When the intermediate for In-O bond breaking in In2O3 wet etching by aqueous Cl⁻ (cluster model In(OH)2(H2O)-OIn(OH)2(H2O)) (3 further explicit waters, etchant at 1 mol/L, a path on which the metal first binds the new group; at this point: with the bond whole and a new group other than water on the metal) is calculated with ωB97M-V/SMD//B3LYP-D4, the Wiberg bond index (WBI) for the In-O bond to the departing group is 0.34.